* scission of surface-bound Mo(PF₃)₄ into surface-bound Mo(PF₃)₃ and PF₃ on Mo(110): RPBE//rev-vdW-DF2 (remark: an earlier saddle may be higher) activation barrier from the adsorbed reactant 0.26 eV
* reaction AlCpCl2* → AlCl2* + (Cp)* on Al-terminated Al3Ti(110): rev-vdW-DF2 (remark: this method missed its lab check; the saddle has no imaginary mode on a rigid slab) activation barrier from the adsorbed reactant 0.54 eV, energy of the transition state relative to the gas-phase reactant -1.64 eV
* surface reaction CH₃CHCHCH₂_ads → CH₂CHCHCH₂_ads + H_ads on single-crystal Rh(111): optB88-vdW//rev-vdW-DF2 (remark: the same calculation in rev-vdW-DF2 missed its lab check) activation barrier from the adsorbed reactant 0.63 eV
* the reaction CH3F* → CH3* + F* on Si-terminated Mo3Si(110): r2SCAN+rVV10//rev-vdW-DF2 (remark: the same calculation in rev-vdW-DF2 missed its lab check; a structure isn't fully relaxed) activation barrier from the adsorbed reactant 0.92 eV, energy of the transition state relative to the gas-phase reactant 0.53 eV
* BN(C(CH₃)(NCH₃))(CH₃)* → Me-amd* + B* on Ru(0001), Me-amd: N,N'-dimethylacetamidinate: rev-vdW-DF2 (remark: this method missed its lab check) activation barrier from the adsorbed reactant 1.12 eV
* reaction cyclo[CCHCHCHCHCH]* → CHCHCHCHCHC* on Al-terminated γ-TiAl(110): r2SCAN+rVV10//rev-vdW-DF2 (remark: the same calculation in rev-vdW-DF2 missed its lab check; the slab's lower magnetic state isn't used) activation barrier from the adsorbed reactant 0.56 eV
* SiCl₃N(CH₃)₂* ⟶ SiCl₂N(CH₃)₂* + Cl* at the Ni-terminated (100) facet of δ-phase Ni₂Si (lattice constants b < a < c): optB88-vdW//rev-vdW-DF2 (remark: the same calculation in rev-vdW-DF2 missed its lab check) activation barrier from the adsorbed reactant 0.37 eV, energy of the transition state relative to the gas-phase reactant -1.14 eV
* the reaction SiClF2* → SiClF* + F* on Ru/Si-terminated CsCl-type RuSi(110): RPBE//rev-vdW-DF2 activation barrier from the adsorbed reactant 1.22 eV
* surface reaction cyclo[CH₂CH₂CH₂CH₂CH₂](ads) → cyclo[CH₂CH₂CH₂CH₂CH](ads) + H(ads) on Cu(111): optB88-vdW//rev-vdW-DF2 (remark: the same calculation in rev-vdW-DF2 missed its lab check) activation barrier from the adsorbed reactant 1.51 eV, energy of the transition state relative to the gas-phase reactant 0.97 eV
* the reaction RhH(PF3)3* → Rh(PF3)3* + H* on Si-terminated MnP-type RhSi(011) (axes b < a < c): optB88-vdW//rev-vdW-DF2 (remark: the same calculation in rev-vdW-DF2 missed its lab check) activation barrier from the adsorbed reactant 0.03 eV
* scission of surface-bound CCHCHCHCCHC into surface-bound CCHCHCHC and CHC on Ni(111): r2SCAN+rVV10//rev-vdW-DF2 (remark: the same calculation in rev-vdW-DF2 missed its lab check) activation barrier from the adsorbed reactant 1.02 eV
* reaction Mo((CH3)3CN)2(N(CH3)2)(NH)* → Mo((CH3)3CN)2(NH)* + N(CH3)2* on Mo/N-terminated β-Mo2N(001): r2SCAN+rVV10//rev-vdW-DF2 (remark: the same calculation in rev-vdW-DF2 missed its lab check; the program warned about an electronic state) activation barrier from the adsorbed reactant 0.86 eV
* H₂* dissociation into 2 H* on the N/Ti-terminated TiN(100) surface: optB88-vdW//rev-vdW-DF2 (remark: the same calculation in rev-vdW-DF2 missed its lab check) activation barrier from the adsorbed reactant 0.94 eV, energy of the transition state relative to the gas-phase reactant 0.81 eV
* dissociation of adsorbed SiHF into adsorbed SiH and adsorbed F on the Si-terminated (021) surface of C49-TiSi₂ (indexed with a < c < b): RPBE//rev-vdW-DF2 activation barrier from the adsorbed reactant 0.66 eV
* loss of one H atom from adsorbed CH₃C to the surface, forming CH₂C* and H*, on Si-terminated NbSi₂(101̄2): r2SCAN+rVV10//rev-vdW-DF2 (remark: the same calculation in rev-vdW-DF2 missed its lab check; the barrier may be too low, as DFT didn't follow the whole path) activation barrier from the adsorbed reactant 0.86 eV
* surface reaction CH₃CH₂CH₂CH₂_ads → CH₃CH₂CHCH₂_ads + H_ads on single-crystal Ir(211): r2SCAN+rVV10//rev-vdW-DF2 (remark: the same calculation in rev-vdW-DF2 missed its lab check) activation barrier from the adsorbed reactant 0.09 eV